{"formula": "BaLaS2F", "sg": "P4/nmm", "case": "+1% biaxial strain in the (100) plane", "xc": "revPBE0", "calculated direct band gap [eV]": 2.171, "strain energy [meV per atom]": 1.615, "mean in-plane normal stress in the tension-positive convention [GPa]": 0.965}
{"formula": "hexagonal Sr3ZnGa3Si2", "sg": "P-62m", "xc": "MACE-MPA-0 (machine-learned potential)", "formation energy from the elements [eV per atom]": -0.31}